Simulation summary

Calculations on MgSnO2 (space group I4mm, #107) with HSE06+D3 (remark: without LO-TO splitting) yield a top optical phonon of 592 cm⁻¹.

Calculations on CaIrGaMg (space group R3m) with HSE06 hybrid DFT yield a density of states within about 0.2 eV of the Fermi level of 0.535 states/eV per atom and a mean Fermi velocity of 5.081 10⁵ m/s.

With GW (G₀W₀@r²SCAN), we obtain for Zn8SeTe7 (space group P3m1, #156) (-3% biaxial strain in the (10-10) plane) a calculated smallest direct gap of 1.750 eV.

Calculations on ZrTiSi2 (space group Amm2) with r²SCAN+D3(BJ)+SOC yield a volume of 16.0 Å³ per atom.

Calculations on InGaTe2 (space group P3m1, #156) with PET-OMat-S+D3(BJ) (machine-learned potential) yield a volume of 32.4 Å³ per atom.

Calculations on Cu2CdGeSSe3 (space group Cm, #8) (at 2 GPa) with HSE06 hybrid DFT yield a volume of 21.9 Å³ per atom.

With r²SCANh, we obtain for CsLaS2 (space group R3m) a calculated smallest direct gap of 3.781 eV.

Calculations on MgScRuCu (space group F-43m, #216) with MACE-MPA-0 (machine-learned potential) yield a bulk modulus of 113 GPa.

With PET-OMat-S (machine-learned potential), we obtain for CsRbHgTe (space group I-4m2, #119) a volume of 44.7 Å³ per atom.

Calculations on Pd2PtAl3 (space group P4/mmm, #123) with DFT (PBEsol) yield an energy of formation of -0.91 eV per atom.

Calculations on Mg2Zn2S3Te (space group Amm2, #38) (at 4 GPa) with DFT (PBEsol) yield a volume of 21.6 Å³ per atom.

Calculations on PbC2N2S2 (space group C2/c, #15) with DFT (PBEsol) yield a static permittivity of 22.1.

Calculations on ZrNiAl (space group P63/mmc) with r²SCAN+rVV10 yield a volume of 15.7 Å³ per atom.

With MS-PBEl, we obtain for RuCo2Ni2 (space group C2/m, #12) a calculated band gap of 0.00 eV.

Calculations on Na2SnCl5F (space group Cm) with r²SCAN+D3(BJ)-ATM yield an energy of formation of -1.82 eV per atom.

Calculations on YWO4 (space group C2/c) with OFR2 yield a density of states within about 0.4 eV of the Fermi level of 0.458 states/eV per atom.

With DFT-LDA, we obtain for SrIrGe3 (space group I4mm) a volume of 19.4 Å³ per atom.

Calculations on Ba2RuRhGe2 (space group P-4m2, #115) (-0.5% uniaxial strain along [100]) with HSE06 hybrid DFT yield a density of states within about 0.2 eV of the Fermi level of 0.697 states/eV per atom, an energy relative to the unstrained cell of 0.249 meV/atom and a uniaxial stress, positive in tension of -0.536 GPa.

With PET-MAD-S 1.6 (machine-learned potential), we obtain for Pb3CdTe4 (space group Cmmm, #65) an energy of formation of -0.49 eV per atom.

Calculations on Sr2Ge4Te5S (space group C2/m, #12) with r²SCAN+rVV10 (remark: doubtful) yield a mean electron mass of 0.13 electron masses.

With rVV10, we obtain for rock-salt YN (+1.2% shear strain between [001] and [110]) a lowest optical phonon at the zone centre (negative if imaginary) of 183.2 cm⁻¹.

Calculations on Cu2P (space group Fm-3m, #225) with DFT-LDA yield an elastic constant C44 of 63.55 GPa, a Poisson's ratio (Hill average) of 0.344, a longitudinal speed of sound in a polycrystal of 5.710 km/s, a transverse speed of sound in a polycrystal of 2.782 km/s and an elastic Debye temperature of 396.8 K.

Calculations on HfZr2Rh6Ga3 (space group Immm, #71) (at 7.5 GPa) with r2SCAN meta-GGA yield a lattice constant a of 4.168 Å, a lattice constant b of 6.873 Å, a lattice constant c of 12.49 Å, a density of 11.02 g/cm³, a mean distance to the nearest neighbour of 2.692 Å and a shortest distance from Ga to its first shell of neighbours of 2.687 Å.

Calculations on PdGeS4 (space group P2/m, #10) (at 2 GPa) with HSE06 hybrid DFT yield a calculated band gap of 0.68 eV.

Calculations on Hf2GaBi3 (space group P-4m2, #115) (-4.5% biaxial strain in the (001) plane) with DFT (PBEsol) yield a density of states within about 0.2 eV of the Fermi level of 0.376 states/eV per atom, an energy relative to the unstrained cell of 59.33 meV/atom and a mean in-plane stress, positive in tension of -9.914 GPa.

Calculations on La2Rh3Ge (space group R-3m, #166) with OFR2 yield a density of states within about 0.2 eV of the Fermi level of 0.508 states/eV per atom.

Calculations on RbAlBrCl5 (space group P1, #1) with r2SCAN meta-GGA yield a volume of 34.1 Å³ per atom.

Calculations on ZrSi5N8 (space group R-3m, #166) with PET-MAD-S 1.6+D3(BJ) (machine-learned potential) yield a bulk modulus of 265 GPa.

With HSE06 hybrid DFT, we obtain for Li3Cl2At (space group Imm2) a calculated smallest direct gap of 4.263 eV.

Calculations on AuF2 (space group Cmce) (+1% uniaxial strain along [001]) with vdW-DF2 (remark: doubtful: the differences between the cells may be largely numerical noise or rounding) yield a lowest optical phonon at the zone centre (negative if imaginary) of 67.78 cm⁻¹.

Calculations on Cd5HgS5Se (space group P3m1, #156) with r2SCAN meta-GGA yield a hole mass (harmonic mean over directions) of 0.303 m_e.

With DFT (PBEsol), we obtain for Ba3SrSbBr5 (space group Imm2, #44) a longitudinal speed of sound in a polycrystal of 2.941 km/s, a transverse speed of sound in a polycrystal of 1.585 km/s and an elastic Debye temperature of 155.5 K.